DFT results

compound  space group  system  method  remark  result
amorphous In-Ga-Zn oxide (In:Ga:Zn = 3:1:1)  -  Ga atom (bonded to 5 O; 3.85 Å from the defect) at an O vacancy holding two H (charge 0; as two H on metals; the missing O was bonded to 4 In; nearest metals In at 2.1 Å, In at 2.2 Å, In at 2.4 Å, In at 2.6 Å and In at 3.8 Å)  r²SCAN  such values missed their lab check; a learned potential made the glass; the structure isn't a minimum in HSE06  nuclear quadrupole coupling constant C_Q of ⁷¹Ga -17.2 MHz; ηQ 0.76
hydrolysis of SiF3–N(CH3)2 (a cluster mimicking SiCN) at the Si–N bond promoted by H3PO4(aq)  -  3 added explicit waters, c(etchant) = 1 mol/L, along the associative path  ωB97M-V/C-PCM//B3LYP-D4  this method missed its lab check; rough, as its top isn't a saddle; ωB97M-V's Si-N barriers are far below those from measured etch rates  free energy of activation ΔG_act (25 °C, max. rise from reactants or any prior minimum) 63.6 kJ mol⁻¹; log10 of the Eyring rate constant per bond (s⁻¹) at 25 °C and 1 M etchant 1.6
hydroxylated monoclinic HfO2(-111) surface (2.3 terminal OH/nm², 2.3 bridging OH/nm²)  -  W atom (bonded to 4 N, and to O of the surface) of intact adsorbed W(NtBu)2(NMe2)2, surface coverage 0.57 nm⁻²  PBEsol ΔSCF on r2SCAN+rVV10 geometries  not checked against measurements; at best metastable, as a reacted form is lower; less sure for a transition metal in a compound  core-level W 4f7/2 binding-energy shift (relative to W bonded to 4 N in gaseous W(NtBu)2(NMe2)2) 0.34 eV
HBr attack on a Ga(OH)2(H2O)-OGa(OH)2(H2O) cluster representing Ga2O3 with Ga–O bond rupture in aqueous medium  -  pathway with the new ligand coordinating to the metal first, 3 additional explicit waters, preformed etchant complex at 1 mol/L  ωB97M-V/C-PCM//B3LYP-D4  this method missed its lab check; includes the metal's uptake of water; the metal may hold too few waters; forms with a further bridge, which can be much lower, were left out  Gibbs energy change ΔG for forming the prereaction complex from the separated reactants at 25 °C -56.8 kJ mol⁻¹; ΔG‡(TS1) vs. separated reactants (Ga–Br formation + H transfer, 25 °C) -45.7 kJ mol⁻¹
(110) surface of germanium with every outermost atom terminated by a single hydrogen atom  -  etch step (*Ge)(*GeH)2Ge(OH) + H2O(g) + NH3(g) → (*Ge)(*GeH)Ge(OH)2 + *GeH2 + NH3(g) (H2O breaking the Ge-Ge chain bond, with NH3 as the proton's relay), simulation cell of 1.36 nm²  r2SCAN+rVV10  -  lower bound on the magnitude of the TS imaginary frequency 805 cm-1
O_3≡Si• defect near the SiO2/Si(001) interface (model 3)  -  3.6 Å into the amorphous SiO2 from interface 2, total charge 0, reaction: Si-H + H2O → Si-OH + H2  HSE  one path at one site in one model; an end point may not be fully relaxed; not checked against measurements  energy of the initial state with respect to a lone neutral passivated site and a free H2O molecule -0.12 eV; energy of the transition state with respect to a lone neutral passivated site and a free H2O molecule 1.44 eV; final-state energy relative to the isolated neutral passivated site and gas-phase H2O -0.73 eV
O-vacancy defect near the interface between SiO2 and Ge(001)  -  mixed Ge/Si coordination (1 Ge, 1 Si), 0.7 Å inside a-SiO2 from interface 2  HSE  one site in one model; one charge is only metastable; this method missed its lab check  defect level for the vertical transition from charge +2 to +1, measured from the germanium valence band edge 0.22 eV; relaxation energy after the vertical transition from charge +2 to +1 0.52 eV; mass-weighted atomic displacement on charge capture or emission, ΔQ (+2/+1) 5.1 amu^½ Å
clean Co(0001) surface  -  N atom (bonded to H, C and N) of intact adsorbed benzotriazole, surface coverage 1.19 nm⁻²  RPBE ΔSCF on r2SCAN+rVV10 geometries  not checked against measurements  core-level N 1s binding-energy shift (relative to N bonded to H, C and N in gaseous benzotriazole, after adding the adsorbate-free surface's work function) -1.63 eV
V_C near the nitrided SiO2/4H-SiC interface on the polar faces  -  3.8 Å into the 4H-SiC from interface 1, the Si face, (0001), of 4H-SiC against nitrided SiO2, at a site bonded to 4 Si  TASK  one site in one model; shallow levels aren't counted  lowest-formation-energy charge state with the Fermi level at the valence band edge of 4H-SiC 2 e; thermodynamically stable charge state with the Fermi level at the 4H-SiC CBM -2 e
niobium monophosphide  I41md, tetragonal  freestanding (112) thin film (t = 1.75 nm), Nb-terminated upper face, dissimilar lower face, 16 atomic layers, I ∥ [1-10] at 300 K  PBEsol on rescaled r2SCAN geometries  not checked against measurements; functionals differ widely on its moments  ballistic electrical conductance per unit transverse length 3.54 G₀/nm; specific ballistic conductance Gb/A 0.158 ×10¹⁵ S/m²; area-normalized ballistic conductance relative to bulk 2.19; conductivity relative to bulk at the same constant relaxation time 1.05
initial intermediate in aqueous-phase Ge–Si bond breaking by HF2⁻ in the Ge(SiH3)(OH)F–SiH3 cluster model of SiGe  -  3 further explicit waters, etchant at 1 mol/L, associative path; at this point: adduct  ωB97M-V/SMD//B3LYP-D4  -  Ge-Si Wiberg bond order (bond to the leaving group) 0.93; IAO charge on the central Ge atom 0.92 e; intrinsic atomic orbital (IAO) charge of the departing silicon 0.40 e
non-crystalline Ga-Zn oxide of metal composition Ga:Zn = 5:1  -  Ga atom (bonded to 4 O; 3.05 Å from the defect) at interstitial H (charge +1; as a hydroxyl; nearest metals Ga at 2.4 Å, Ga at 2.5 Å, Ga at 2.5 Å, Zn at 3.0 Å and Ga at 3.1 Å)  r²SCAN  such values missed their lab check; a learned potential made the glass  nuclear quadrupole coupling constant C_Q of ⁷¹Ga -11.6 MHz; ηQ 0.87
pristine NiAl(110)  -  ordered monolayer of the thiol C12H23F3S (R-SH → RS* + ½ H2, R = 12,12,12-trifluorododecyl), surface density 3.46 molecules per nm², 2 in each cell  rev-vdW-DF2  not checked against measurements  reaction energy per molecule relative to the uncoated surface and gas-phase molecules (negative = favorable) -2.18 eV; area-normalized reaction energy with respect to the uncoated substrate and the vapor (negative values favorable) -7.6 eV/nm²; substrate workfunction (WF) before SAM deposition 4.89 eV
the reaction H2O* → OH* + H* on Mo(110) precovered with 1.1 PhMe per nm²  -  1.75 nm² cell  optB88-vdW//rev-vdW-DF2  the same calculation in rev-vdW-DF2 missed its lab check on clean surfaces' barriers  transition-state energy relative to the adsorbed reactant 0.42 eV; reverse activation energy relative to the separately adsorbed products 1.87 eV
α-cristobalite SiO2(101) with 4.9 single silanols per nm²  -  band of the torsion of OH bonded to Si (one mode per cell) at the reacting site after the step Hf-O-H* + AlMe3 → Hf-O-AlMe2* + CH4 (earlier: HfCl4 binds at O-H and loses Cl as HCl, then H2O replaces the grafted group's Cl with OH, releasing HCl (three times)), 1.6 nm² cell  r2SCAN+rVV10  the product may have lower forms  contribution of the assigned motion to the band 58 %
indium(III) phosphide  -  germanium-on-phosphorus substitution, charge 0, spin 1/2, about C1 symmetry, nucleus: P with 4 In at 2.56 to 2.59 Å, 4.11 Å from the atom with the most spin  PBEsol on HSE06 geometries  sensitive to the k-mesh  Voronoi spin population of the atom 0.059 electrons